Q: What does r2SCAN+rVV10 give for Pca21 ZrO2(110) on Fm-3m Pt(111) (remark: this method missed its lab check)?
A: The electronic contribution to the film's out-of-plane dielectric constant is 5.11.